Computed values

Formula  Space group  System  Theory  Remark  Initial-state Si 2p BE shift vs. pristine bulk (one atom, 1.2 Å from defect center) [eV]  Initial-state Si 2p BE shift vs. pristine bulk (one atom, 1.3 Å from defect center) [eV]  Initial-state Si 2p core-level binding-energy shift relative to the perfect crystal (single atom 3.0 Å from the defect center, lower value of the 2 inequivalent sites at that distance) [eV]  Initial-state chemical shift of the silicon 2p binding energy, referenced to the perfect lattice, for the atom with the higher value of 2 distinct kinds lying 3.0 Å from the centre of the defect [eV]  Si 2p ΔBE (initial state, defective minus perfect crystal, 4-atom average at 3.1 Å from the defect center) [eV]  Si 2p ΔBE (initial state, defective minus perfect crystal, 2-atom average at 4.1 Å from the defect center) [eV]
diamond cubic silicon  Fd-3m  C–O defect pair (C_i–O_i), charge 0  DFT (r2SCAN)  such values missed their lab check; one k-point can split like atoms by about 0.3 eV; the frozen core may make Si's shifts 10 to 20% too large  0.50  0.54  -0.32  1.02  -0.21  -0.06